{"formula": "Mn₂FeCoNi₁₂", "sg": "I4/mmm", "xc": "WC", "DOS within ~0.4 eV of EF [states/eV per atom]": 1.051, "spin polarization ratio near the Fermi energy [%]": -33.16, "max. atomic spin moment ms [Bohr magnetons]": 3.165}